formula & space group & case & method & remark & result \\
\hline
HfO$_2$:Ta,N (Pbcn, Ta cation fraction 3.12%, N anion fraction 1.56%) & - & cell and ions relaxed to zero stress, single Hf$_{31}$TaO$_{63}$N SQS cell & HSE06 on r²SCAN+rVV10 geometries & not checked against measurements & energy referenced to the polar Pca21 structure -8.6 meV per formula unit \\
GeSi$_3$ & P$\bar{4}$m2 & interstitial Ti atom, ordered structure, atoms exchanged with the bulk elements & r²SCAN with HSE06 band edges & a lower state may be missing; not checked against measurements & defect formation energy at mid-gap 1.09 eV; thermodynamically stable charge state at E$_F$ = E$_{VBM}$ + E$_g$/2 1 e \\
low-density non-crystalline InGaZnO$_4$ (mass density 4.75 g/cm³) & - & In atom (bonded to 6 O at 2.06 to 2.36 Å), pristine, quenched model 3 & HSE06 on r²SCAN geometries & such values missed their lab check, which had only other elements; a learned potential made the glass & C_Q (e²qQ/h) of ¹¹⁵In -213 MHz \\
aqueous cleavage of the Si-O bond of Si(OSi(OH)3)(OH)2-OSi(OH)3 (a cluster model of SiO2) by water & - & 3 additional explicit water molecules, pure water, associative mechanism & PBE0-D3(BJ)/SMD//B3LYP-D4 & this method missed its lab check; the change with temperature is unreliable & log10 of the per-bond transition state theory rate in s⁻¹ at 80 °C in pure H2O -0.1; log10 of the per-bond transition state theory rate in s⁻¹ at 160 °C in pure H2O 0.7 \\
monoclinic ZrO$_2$ & P2$_1$/c & interstitial H atom, charge +1, C1 symmetry, local vibrational mode: the highest of 2, mainly a stretch of O-H & r²SCAN & - & Δω$_{harm}$ (H→D at the defect) -958.6 cm-1; harmonic H/D frequency ratio with the defect's H replaced by D 1.375; harmonic isotopic shift on replacing ¹⁶O with ¹⁸O at a site 0.98 Å from the defect's H -10.9 cm-1 \\
Si & Fd$\bar{3}$m & bismuth replacing silicon at the intrinsic stacking fault on the (111) plane, q = +1, with respect to the same defect in the bulk & PBEsol on rescaled r²SCAN geometries (VASP) & not checked against measurements & site energy at 0.4 Å from the fault center (hexagonal stacking) -0.057 eV; site energy at 2.8 Å from the fault center (hexagonal stacking) -0.054 eV \\
clean Ru(0001) surface & - & reaction [C5H7O2]* + CoCp(CO)2 → [C5H7O2]Co(C5H5)(CO)* + CO (CoCp(CO)2 = dicarbonyl(cyclopentadienyl)cobalt) at a full inhibitor layer of acetylacetone (enol) (bound by Hacac → C5H7O2* + ½ H2; 2.5 per nm²), 1.57 nm² surface unit cell & rev-vdW-DF2//r²SCAN+rVV10 & not checked against measurements & reaction energy from the separated reactants to the adsorbed products 1.57 eV; reaction energy between isolated reactants and isolated products 1.69 eV \\
amorphous SiO$_2$ film surface with an areal OH density of 4.1/nm² & - & reaction O-H* + MoO2Br2 → O-MoO2Br* + HBr at a full inhibitor layer of (dimethylamino)trimethylsilane (bound by SiMe3(NMe2) + H* → SiC3H9* + C2H7N; 2.8 per nm²), A = 1.45 nm², P = 10 Pa & transition-state theory on rev-vdW-DF2//r²SCAN+rVV10 & not checked against measurements; one patch of a glass that a learned potential made; the slab has a lower form; with estimated vibrations & activation energy of the reaction from the adsorbed state, from the local Arrhenius slope at 400 °C 1.37 eV; log10 of the forward rate constant from the adsorbed state (s⁻¹) at 400 °C 1.7; log10(k$_{rev}$/s⁻¹) at 400 °C 5.9; log10 of the reaction probability at 400 °C -13.6 \\
DB_N (back bonds to two Ga and one Al) near the interface of Al$_2$O$_3$ with (0001)-oriented Al$_{0.25}$Ga$_{0.75}$N & - & 1.1 Å into the Al0.25Ga0.75N from interface 2, the N face, (000-1), of Al0.25Ga0.75N against Al2O3, total charge +1, reaction: among the atoms of N-H + H on an anion, a step that breaks N-H and O-H and forms N-H and O-H & HISS & one path at one site in one model; a more direct path may be much lower; more than one step, with one saddle converged; not checked against measurements & forward barrier height 0.92 eV; reverse reaction barrier 0.92 eV \\
cleavage of the LaCl$_2$–F bond in gas-phase LaFCl$_2$ & - & - & ωB97M-V//ωB97X-D3(BJ) & not checked against measurements & BDE(0 K) 6.88 eV \\
O vacancy with added H near the interface of SiO2 on the polar faces of GaN & - & interface 1, GaN (0001) (Ga face)/amorphous SiO$_2$, d = 0.7 Å into the SiO$_2$ & HSE06 & one site in one model; this method missed its lab check & isotropic part of the 69Ga hyperfine tensor at the atom with the largest spin, charge state 0 3095.5 MHz \\
the gas-phase dissociative ionization e⁻ + Zr(OH)3 → Zr(OH)2⁺ + OH + 2 e⁻ & - & - & ωB97M-V//ωB97X-D3(BJ) & not checked against measurements & reaction threshold energy from thermochemistry at 0 K 11.79 eV \\